Computed values

compound	symmetry	case	lab value	theory	result
tetragonal MnAu4	I4/m, #87	on the lattice of TiAu4	unstrained MnAu4 (I4/m): ordered moment = 4.15 μB (for Mn)	DFT (PBEsol)	DOS within ~0.2 eV of EF 0.313 states/eV per atom; spin polarization ratio near the Fermi energy -4.13 %; largest atomic spin magnetic moment 4.010 Bohr magnetons
hexagonal ScAl2B6	P6/mmm, #191	-	-	r2SCAN meta-GGA	DOS within ~0.2 eV of EF 0.173 states/eV per atom